Simulation summary

Task: estimate the DFT (r2SCAN) result for SrMg$_5$Si$_3$ (Cmcm).
Answer: Mg–Si nearest-neighbor distance 2.65 Å and Sr–Si nearest-neighbor distance 3.34 Å

Task: estimate the DFT (r2SCAN) result for CsLiAm2O4 (Cmcm).
Answer: Li–O nearest-neighbor distance 1.97 Å, Am–O nearest-neighbor distance 2.30 Å and Cs–O nearest-neighbor distance 3.16 Å

Task: estimate the DFT (r2SCAN) result for Sc$_2$Ni$_3$Al$_5$ (Cmc2$_1$).
Answer: Ni–Al nearest-neighbor distance 2.37 Å and Sc–Ni nearest-neighbor distance 2.61 Å

Q: What does r2SCAN+rVV10 give for NaLiAg2Cl6 (C2/c)?
A: The Ag–Cl nearest-neighbor distance is 2.36 Å, the Li–Cl nearest-neighbor distance is 2.39 Å and the Na–Cl nearest-neighbor distance is 2.63 Å.

Task: estimate the DFT (r2SCAN) result for Sr$_3$Mg$_2$Zn (P4/mmm).
Answer: Sr–Zn nearest-neighbor distance 3.40 Å and Sr–Mg nearest-neighbor distance 3.60 Å

Task: estimate the DFT (r2SCAN) result for Ba$_2$RhAgIn$_6$ (P-3m1).
Answer: Rh–In nearest-neighbor distance 2.66 Å, Ag–In nearest-neighbor distance 2.87 Å and Ba–In nearest-neighbor distance 3.55 Å

Task: estimate the DFT (r2SCAN) result for ZrPd$_6$Zn (P4/mmm).
Answer: Pd–Zn nearest-neighbor distance 2.75 Å, closest Pd–Pd contact distance 2.77 Å and Zr–Pd nearest-neighbor distance 2.80 Å

Q: What does DFT (r2SCAN) give for MgMnAlS$_4$ (Imma)?
A: The Al–S nearest-neighbor distance is 2.39 Å, the Mg–S nearest-neighbor distance is 2.41 Å and the Mn–S nearest-neighbor distance is 2.42 Å.

Task: estimate the r2SCAN+U result for CuMg6ZnO8 (P4/mmm).
Answer: Cu–O nearest-neighbor distance 2.04 Å, Mg–O nearest-neighbor distance 2.04 Å and Zn–O nearest-neighbor distance 2.10 Å

Q: What does DFT (r2SCAN) give for Ti$_6$RhSe$_2$ (P-62m)?
A: The Ti–Rh nearest-neighbor distance is 2.48 Å and the Ti–Se nearest-neighbor distance is 2.64 Å.

Q: What does r2SCAN+rVV10 give for RuOBrCl (Imm2)?
A: The Ru–O nearest-neighbor distance is 1.84 Å, the Ru–Cl nearest-neighbor distance is 2.42 Å and the Ru–Br nearest-neighbor distance is 2.51 Å.

Q: What does r2SCAN+rVV10 give for Ca$_4$La$_2$Bi$_3$O$_2$ (I4/mmm)?
A: The La–O nearest-neighbor distance is 2.35 Å, the Ca–O nearest-neighbor distance is 2.43 Å, the Ca–Bi nearest-neighbor distance is 3.20 Å and the La–Bi nearest-neighbor distance is 3.39 Å.

Task: estimate the DFT (r2SCAN) result for Ca$_3$Ga$_2$Ge$_2$ (Immm).
Answer: closest Ga–Ga contact distance 2.41 Å, Ga–Ge nearest-neighbor distance 2.49 Å and Ca–Ga nearest-neighbor distance 3.12 Å

Task: estimate the r2SCAN+U result for SrCu(SeO$_4$)$_2$ (P-1).
Answer: Se–O nearest-neighbor distance 1.63 Å, Cu–O nearest-neighbor distance 1.99 Å and Sr–O nearest-neighbor distance 2.79 Å

Q: What does DFT (r2SCAN) give for Pd$_3$Ag$_4$Bi (I4/mmm)?
A: The Pd–Ag nearest-neighbor distance is 2.81 Å and the Pd–Bi nearest-neighbor distance is 2.89 Å.

Task: estimate the DFT (r2SCAN) result for ScCsH2As2O8 (P-1).
Answer: H–O nearest-neighbor distance 0.99 Å, As–O nearest-neighbor distance 1.66 Å, Sc–O nearest-neighbor distance 2.04 Å and Cs–O nearest-neighbor distance 2.99 Å

Q: What does r2SCAN+U give for bixbyite-type Ni$_2$O$_3$?
A: The Ni–O nearest-neighbor distance is 1.87 Å.

Task: estimate the DFT (r2SCAN) result for Ca$_3$Au$_7$Sn$_2$Ge$_2$ (Imm2).
Answer: Au–Ge nearest-neighbor distance 2.52 Å, Sn–Ge nearest-neighbor distance 2.74 Å, Au–Sn nearest-neighbor distance 2.80 Å, closest Au–Au contact distance 2.90 Å and Ca–Au nearest-neighbor distance 3.01 Å

Task: estimate the DFT (r2SCAN) result for Y2Ni3PdSi4 (P-4m2).
Answer: Ni–Si nearest-neighbor distance 2.30 Å, Pd–Si nearest-neighbor distance 2.40 Å and Y–Si nearest-neighbor distance 3.03 Å

Q: What does DFT (r2SCAN) give for Eu$_2$Fe$_2$Ge$_2$C (C2/m)?
A: The Fe–C nearest-neighbor distance is 1.80 Å, the Fe–Ge nearest-neighbor distance is 2.40 Å and the Eu–C nearest-neighbor distance is 2.71 Å.

Task: estimate the DFT (r2SCAN) result for CoNi$_3$ (P6$_3$/mmc).
Answer: Co–Ni nearest-neighbor distance 2.46 Å and closest Ni–Ni contact distance 2.46 Å

Q: What does DFT (r2SCAN) give for Sr$_{10}$Al$_2$ClF$_{25}$ (Fd-3m)?
A: The Al–F nearest-neighbor distance is 1.78 Å, the Sr–F nearest-neighbor distance is 2.42 Å and the Sr–Cl nearest-neighbor distance is 3.19 Å.

Q: What does DFT (r2SCAN) give for MgHgPtO4 (Imma)?
A: The Pt–O nearest-neighbor distance is 2.03 Å, the Mg–O nearest-neighbor distance is 2.05 Å and the Hg–O nearest-neighbor distance is 2.14 Å.

Q: What does DFT (r2SCAN) give for ScWCr$_4$ (F-43m)?
A: The closest Cr–Cr contact distance is 2.43 Å, the Sc–Cr nearest-neighbor distance is 2.85 Å and the W–Cr nearest-neighbor distance is 2.85 Å.